With HSE06, we obtain for Cu2MgGeSe4 (I-42m) a calculated minimum vertical gap between the valence and conduction bands of 1.22 eV.

With HSE06, we obtain for Ca2Ta2O7 (Fd-3m) a calculated minimum vertical gap between the valence and conduction bands of 3.79 eV.

With r2SCAN0, we obtain for Ba₃SiO₅ (I4/mcm, no. 140) a calculated minimum vertical gap between the valence and conduction bands of 6.07 eV, a crystal density of 5.83 g/cm3 and a formation energy with respect to competing phases of -6 meV atom⁻¹.

With HSE06, we obtain for InAsTe₃ (P2₁/c, no. 14) a calculated minimum vertical gap between the valence and conduction bands of 1.08 eV.

Calculations on K₂CO₃ (P6₃/mmc, no. 194) with HSE06 yield a calculated minimum vertical gap between the valence and conduction bands of 5.30 eV.

With HSE06, we obtain for Sc₂SnTe₄ (C2/m, no. 12) a calculated minimum vertical gap between the valence and conduction bands of 1.02 eV, a crystal density of 5.28 g/cm3 and a formation energy with respect to competing phases of 30 meV atom⁻¹.

Calculations on FeO (C2/c, no. 15) with HSE06 yield a calculated minimum vertical gap between the valence and conduction bands of 2.29 eV, a crystal density of 5.85 g/cm3 and a formation energy with respect to competing phases of -11 meV atom⁻¹. Measurements on FeO (wüstite, NaCl type, Fm-3m) find a density of 5.7 g/cm³ (iron-deficient Fe1-xO).

With HSEsol, we obtain for cubic BaZrO₃ (Pm3̄m, no. 221) a calculated minimum vertical gap between the valence and conduction bands of 4.94 eV, a crystal density of 6.37 g/cm3 and a formation energy with respect to competing phases of -49 meV atom⁻¹. Experimentally, BaZrO3 (Pm-3m) has a smallest direct gap of 5.3 eV (cubic perovskite, Γ-Γ) and a density of 6.26 g/cm³ (pycnometry).

Calculations on ordered Hg₀.₅Cd₀.₅O (C2/m, no. 12) with HSE06 yield a calculated minimum vertical gap between the valence and conduction bands of 1.99 eV.

Calculations on Ba5Bi2O2 (P4/mmm) with HSEsol yield a calculated minimum vertical gap between the valence and conduction bands of 0.61 eV, a crystal density of 6.33 g/cm3 and a formation energy with respect to competing phases of 38 meV atom⁻¹.

Calculations on Sr₂ZnIrO₆ (I4/m, no. 87) with HSE06 yield a calculated minimum vertical gap between the valence and conduction bands of 2.03 eV.

Calculations on GaAl₂As₃ (Cc, no. 9) with r2SCANh yield a calculated minimum vertical gap between the valence and conduction bands of 2.57 eV, a calculated band gap in the presence of spin-orbit coupling of 2.13 eV, a crystal density of 4.25 g/cm3 and a formation energy with respect to competing phases of 4 meV atom⁻¹.

Calculations on wurtzite-stannite Cu₂ZnSiSe₄ with HSE06 yield a calculated minimum vertical gap between the valence and conduction bands of 1.68 eV, a crystal density of 5.17 g/cm3 and a formation energy with respect to competing phases of -15 meV atom⁻¹. When Cu2ZnSiSe4 (Pmn21) is measured, the smallest direct gap is 2.35 eV (wurtz-stannite, 300 K) and the density is 5.25 g/cm³ (orthorhombic wurtz-stannite, calculated from X-ray cell).

With HSE06, we obtain for Mg₂Hg₂OF₆ (Fd3̄m, no. 227) a calculated minimum vertical gap between the valence and conduction bands of 2.93 eV.

With HSE06, we obtain for LiScVO₄ (Imma, no. 74) a calculated minimum vertical gap between the valence and conduction bands of 3.02 eV.

With HSE06, we obtain for CdVO3Cl (Pnma) a calculated minimum vertical gap between the valence and conduction bands of 4.33 eV, a crystal density of 4.06 g/cm3 and a formation energy with respect to competing phases of 8 meV atom⁻¹.

With HSE06, we obtain for Cu₂CdSiTeS₃ (Pmn2₁, no. 31) a calculated minimum vertical gap between the valence and conduction bands of 1.72 eV.

Calculations on Pm₂S₃ (R3̄c, no. 167) with HSE06 (remark: 4f levels left out) yield a calculated minimum vertical gap between the valence and conduction bands of 3.52 eV.

Calculations on SrSnBr₄ (C2/m, no. 12) with HSE06 yield a calculated minimum vertical gap between the valence and conduction bands of 3.57 eV, a crystal density of 3.56 g/cm3 and a formation energy with respect to competing phases of 19 meV atom⁻¹.

With HSE06, we obtain for La₂O₂Te (I4/mmm, no. 139) a calculated minimum vertical gap between the valence and conduction bands of 3.08 eV.

With HSE06, we obtain for Ag₂CdSiTeS₃ (Cm, no. 8) a calculated minimum vertical gap between the valence and conduction bands of 1.74 eV, a calculated band gap in the presence of spin-orbit coupling of 1.53 eV, a crystal density of 4.91 g/cm3 and a formation energy with respect to competing phases of 72 meV atom⁻¹.

With HSE06, we obtain for kesterite-type Cu₂ZnSiTe₄ a calculated minimum vertical gap between the valence and conduction bands of 1.44 eV. Measurements on Cu2ZnSiTe4 (tetragonal, I-42m) find a band gap of 1.47 eV.

Calculations on NaB₃H₈ (Pmn2₁, no. 31) with HSE06 yield a calculated minimum vertical gap between the valence and conduction bands of 7.05 eV.

With HSE06, we obtain for As2S5 (Fdd2) a calculated minimum vertical gap between the valence and conduction bands of 3.10 eV.